LiRb2TeF (space group P4/mmm) was studied in DFT (PBEsol), where its elastic tensor component C13 equals 19.23 GPa, its elastic tensor component C33 equals 29.42 GPa, its elastic tensor component C44 equals 22.25 GPa, its Poisson's ratio (Voigt–Reuss–Hill average) equals 0.309, its speed of sound (longitudinal, polycrystalline) equals 3.107 km/s and its S-wave velocity of the polycrystalline material equals 1.632 km/s.

Within rVV10, Ga2CrO4 (space group No. 164) is found to have an elastic tensor component C13 of 48.16 GPa, an elastic tensor component C33 of 71.10 GPa, an elastic tensor component C44 of 32.40 GPa, a maximum local spin moment of 2.909 μ_B and a Poisson's ratio (Voigt–Reuss–Hill average) of 0.322.

NiRu2W (space group No. 123) was studied in DFT (PBEsol), where its elastic tensor component C13 equals 259.6 GPa, its elastic tensor component C33 equals 453.6 GPa, its elastic tensor component C44 equals 216.0 GPa, its Poisson's ratio (Voigt–Reuss–Hill average) equals 0.276, its speed of sound (longitudinal, polycrystalline) equals 6.202 km/s and its S-wave velocity of the polycrystalline material equals 3.449 km/s.

Li2Cs2SeTe (space group No. 99) was studied in DFT (PBEsol), where its elastic tensor component C13 equals 12.64 GPa, its elastic tensor component C33 equals 28.45 GPa, its elastic tensor component C44 equals 8.19 GPa, its Poisson's ratio (Voigt–Reuss–Hill average) equals 0.253, its speed of sound (longitudinal, polycrystalline) equals 2.773 km/s and its S-wave velocity of the polycrystalline material equals 1.595 km/s.

AlPd2Zr2Sb (space group No. 122) was studied in DFT (PBEsol), where its elastic tensor component C13 equals 97.72 GPa, its elastic tensor component C33 equals 195.1 GPa, its elastic tensor component C44 equals 66.79 GPa, its Poisson's ratio (Voigt–Reuss–Hill average) equals 0.304, its speed of sound (longitudinal, polycrystalline) equals 5.309 km/s and its S-wave velocity of the polycrystalline material equals 2.818 km/s.

CdBeSi2As4 (space group No. 82) was studied in DFT (PBEsol), where its elastic tensor component C13 equals 54.52 GPa, its elastic tensor component C33 equals 113.0 GPa, its elastic tensor component C44 equals 54.68 GPa, its Poisson's ratio (Voigt–Reuss–Hill average) equals 0.257, its speed of sound (longitudinal, polycrystalline) equals 5.274 km/s and its S-wave velocity of the polycrystalline material equals 3.015 km/s.

Within DFT (PBEsol), MgCdHgS3 (space group P-4m2) is found to have an elastic tensor component C13 of 52.86 GPa, an elastic tensor component C33 of 68.15 GPa, an elastic tensor component C44 of 25.29 GPa, a Poisson's ratio (Voigt–Reuss–Hill average) of 0.369, a speed of sound (longitudinal, polycrystalline) of 4.065 km/s and a S-wave velocity of the polycrystalline material of 1.850 km/s.

Within DFT (PBEsol), MgSbO3 (space group R-3) is found to have an elastic tensor component C13 of 92.43 GPa, an elastic tensor component C33 of 234.7 GPa, an elastic tensor component C44 of 71.56 GPa, a Poisson's ratio (Voigt–Reuss–Hill average) of 0.283, a speed of sound (longitudinal, polycrystalline) of 6.869 km/s and a S-wave velocity of the polycrystalline material of 3.777 km/s.

Within DFT (PBEsol), Ca3Na3AsSb2 (space group No. 189) is found to have an elastic tensor component C13 of 19.58 GPa, an elastic tensor component C33 of 76.89 GPa, an elastic tensor component C44 of 27.17 GPa, a Poisson's ratio (Voigt–Reuss–Hill average) of 0.213, a speed of sound (longitudinal, polycrystalline) of 4.500 km/s and a S-wave velocity of the polycrystalline material of 2.718 km/s.

Within DFT (PBEsol), Zn2PAt (space group No. 122) is found to have an elastic tensor component C13 of 38.87 GPa, an elastic tensor component C33 of 68.68 GPa, an elastic tensor component C44 of 26.52 GPa, a Poisson's ratio (Voigt–Reuss–Hill average) of 0.316, a speed of sound (longitudinal, polycrystalline) of 3.473 km/s and a S-wave velocity of the polycrystalline material of 1.802 km/s.

Within DFT (PBEsol), AlGaScN3 (space group No. 156) is found to have an elastic tensor component C13 of 94.25 GPa, an elastic tensor component C33 of 504.9 GPa, an elastic tensor component C44 of 120.0 GPa, a Poisson's ratio (Voigt–Reuss–Hill average) of 0.242, a speed of sound (longitudinal, polycrystalline) of 8.968 km/s and a S-wave velocity of the polycrystalline material of 5.230 km/s.

MgNi2La (space group No. 166) was studied in DFT (PBEsol), where its elastic tensor component C13 equals 43.85 GPa, its elastic tensor component C33 equals 100.2 GPa, its elastic tensor component C44 equals 27.96 GPa, its intraband plasma frequency ω_p (isotropic average) equals 3.927 eV, its unscreened plasma energy in the basal plane equals 4.345 eV and its orientation-averaged ρλ product equals 14.12 10⁻¹⁶ Ω m².

PtNb (space group No. 123) was studied in DFT (PBEsol), where its elastic tensor component C13 equals 186.5 GPa, its elastic tensor component C33 equals 435.7 GPa, its elastic tensor component C44 equals 168.8 GPa, its intraband plasma frequency ω_p (isotropic average) equals 6.695 eV, its unscreened plasma energy in the basal plane equals 6.859 eV and its Drude ħω_p (c-axis component) equals 6.353 eV.

AgCaSb (space group No. 186) was studied in DFT (r2SCAN), where its elastic tensor component C13 equals 29.54 GPa, its elastic tensor component C33 equals 68.73 GPa, its elastic tensor component C44 equals 34.93 GPa, its Poisson's ratio (Voigt–Reuss–Hill average) equals 0.260, its speed of sound (longitudinal, polycrystalline) equals 4.020 km/s and its S-wave velocity of the polycrystalline material equals 2.288 km/s.

Within DFT (PBEsol), ZnSr2Ba (space group No. 123) is found to have an elastic tensor component C13 of 9.08 GPa, an elastic tensor component C33 of 25.44 GPa, an elastic tensor component C44 of 11.25 GPa, an intraband plasma frequency ω_p (isotropic average) of 3.222 eV, an unscreened plasma energy in the basal plane of 3.209 eV and a Drude ħω_p (c-axis component) of 3.248 eV.

Within AM05, BiIn2AgI6 (space group No. 146) is found to have an elastic tensor component C13 of 18.72 GPa, an elastic tensor component C33 of 22.95 GPa, an elastic tensor component C44 of 4.47 GPa, a Poisson's ratio (Voigt–Reuss–Hill average) of 0.436, a speed of sound (longitudinal, polycrystalline) of 2.205 km/s and a S-wave velocity of the polycrystalline material of 0.743 km/s.